With HSE, we obtain for TiSiC2 (P3m1) (+1.2% (0001) biaxial strain) a calculated band gap of 1.72 eV.

Calculations on AgCuMg2 (P4/mmm) with GGA-PBE yield a ρ of 5.334 g/cm^3, an average nearest-neighbor distance of 2.783 angstrom, a lattice parameter a of 3.232 angstrom, a unit-cell edge length c of 6.557 angstrom and a mean distance d_avg of the 13 nearest atoms from the Mg site of 2.962 angstrom.